{"formula": "Mo₂N(112̄0) slab", "sg": "R3̄m, rhombohedral", "case": "4.4 Å film", "xc": "PBE", "surface energy per unit area [J m-2]": 2.62}
{"formula": "PtPdSi", "sg": "I-4m2", "case": "(100) surface, 6.0 Å film", "xc": "r²SCAN", "surface energy per unit area [J m-2]": 1.33}